First-principles data

Crystal & Symmetry & Functional & Result \\
\hline
Ge3 La5 P1 & No. 193 & DFT-r2SCAN & calculated band gap 0.0 eV \\
Ba1 Bi2 Rh2 & No. 11 & r²SCAN+rVV10 & colour CIELAB (L*) 75; colour CIELAB (a*) 1; colour CIELAB (b*) 14; colour CIELAB (C*) 14 \\